Computed values

We ran HISS on O at an interstitial site in amorphous InGaZnO₄ formed by cooling at 270 K/ps (at a site where it rests at charge 0 as a peroxide ion, with O bonded to Ga at 2.05 Å, and O bonded to Zn at 1.98 Å, In at 2.28 Å, In at 2.29 Å) (remark: a learned potential made the glass; not checked against measurements, and a related check on crystals missed; a single hole may be bound too weakly; one site in one model; includes a lasting rearrangement of the glass; a lower form of another sort isn't counted) and found that its effective correlation energy U is -0.69 eV.

We ran ωB97M-V//PBE0-D3(BJ) on the gas-phase reaction SiBr(CH3)3 → Si(CH3)3 + Br (remark: not checked against measurements) and found that its reaction enthalpy at 298 K is 421.2 kJ/mol.

We ran CCSD(T)//ωB97X-D3(BJ) on dissociative electron capture by gaseous FeOCl to give FeO + Cl⁻ (remark: not checked against measurements; some of this molecule's thresholds have a large triples correction; a ground state's spin is unsure) and found that its thermodynamic threshold energy at 0 K is 0.67 eV.

We ran LAK + Boltzmann transport with a constant mean free path on tetragonal BaPd₂P₂ in P4/mmm, No. 123 (at the r2SCAN equilibrium geometry) (remark: not checked against measurements) and found that its transverse Lorentz-force magnetoresistance Δρ/ρ (mean over three axes, B × MFP = 100 T nm) is 0.35 %, its transverse Lorentz-force magnetoresistance Δρ/ρ (mean over three axes, B × MFP = 1000 T nm) is 12 %, its longitudinal orbital MR (three-axis average, field × mean free path = 100 T nm) is 0.10 % and its longitudinal orbital MR (three-axis average, field × mean free path = 1000 T nm) is 2.2 %.

We ran CCSD(T)//PBE0-D3(BJ) on the gas-phase reaction Ti(NMe2)3(NEt2) → TiH(NMe2)3 + EtN=CHMe (remark: not checked against measurements) and found that its reaction enthalpy at 298 K is 173.7 kJ/mol.

When the reaction aniline → C6H6N* + H* (by C-H scission) on Mo(110) (clean surface) (1.12 nm² supercell, gas pressure 10 Pa) is calculated with transition-state theory on optB88-vdW//r2SCAN+rVV10 (remark: r2SCAN+rVV10 missed its lab check on sticking probabilities; assumes that the H is carried off; with estimated vibrations), the log10 of the net turnover frequency in s⁻¹ at 150 °C, neglecting competing reactions is 4.0, the log10 of the net turnover frequency in s⁻¹ at 250 °C, neglecting competing reactions is 4.4, the log10 of the net turnover frequency in s⁻¹ at 350 °C, neglecting competing reactions is 4.3 and the log10 of the net turnover frequency in s⁻¹ at 450 °C, neglecting competing reactions is 4.3.

We ran B3LYP-D4/C-PCM on the second intermediate in the aqueous cleavage of the Ge-Ge bond of Ge(OH)3-GeH3 (a cluster model of germanium) by HF (3 further explicit waters, etchant at 1 mol/L, associative path; at this point: with the bond broken and a new group on the center) and found that its Ge–Ge distance to the leaving group is 4.190 Å, its Ge–F distance to the incoming group is 1.759 Å and its ∠(new ligand–central atom–leaving group) is 152 degrees.

We ran TASK on a regular near-interfacial C-C bond in SiO₂-on-4H-SiC model 4 (polar basal planes) (1.1 Å from the SiO₂/4H-SiC(0001) Si-face interface (interface 1), on the 4H-SiC side) (remark: one site in one model; a metastable level in HSE06; the defect moves or rebonds away from this site; the same calculation in HSE06 missed its lab check) and found that its (+2/+1) charge transition level above the VBM of 4H-SiC is 0.76 eV.

When the gas-phase reaction HfCpCl3 + cyclo[CH2SiH2CH2SiH2] → Hf(CH2SiH2CH2SiH2(cyclo[CHCHCHCHCH]))Cl3 (second reactant: a molecular model of a carbosilane ring of two Si; surface modeled: a low-k organosilicate) is calculated with ωB97M-V//ωB97X-D3(BJ) (remark: another of the model's groups binds in the highest saddle, which may lie too low), the Eckart tunneling coefficient of the highest-lying transition state at 100 °C is 1, the Eckart tunneling coefficient of the highest-lying transition state at 200 °C is 1, the Eckart tunneling coefficient of the highest-lying transition state at 300 °C is 1 and the Eckart tunneling coefficient of the highest-lying transition state at 400 °C is 1.

When vacancy-trapped oxygen in cubic Rh (metallic rhodium) in Fm-3m, No. 225 (vacancies in thermal equilibrium, O₂ partial pressure of 1 bar, neglecting compound formation) is calculated with r2SCAN+rVV10 on rescaled r2SCAN geometries (remark: not checked against measurements), the base-10 logarithm of the solid solubility of oxygen at 100 °C in atoms per matrix atom is -22.4, the base-10 logarithm of the solid solubility of oxygen at 400 °C in atoms per matrix atom is -14.1 and the base-10 logarithm of the solid solubility of oxygen at 800 °C in atoms per matrix atom is -10.1.

When the reaction Mo((CH3)3CN)2(N(CH3)2)(NH)* → Mo((CH3)3CN)2(N(CH3)2)* + NH* on Mo/N-terminated β-Mo2N(001) is calculated with optB88-vdW//rev-vdW-DF2 (remark: the same calculation in rev-vdW-DF2 missed its lab check; the program warned about an electronic state), the activation energy from the adsorbed reactant is 1.06 eV.

We ran optB88-vdW//rev-vdW-DF2 on hexagonal V₄Al₂₃ in P6₃/mmc, No. 194 and found that its formation enthalpy at 298 K including harmonic vibrational contributions is -0.178 eV per atom.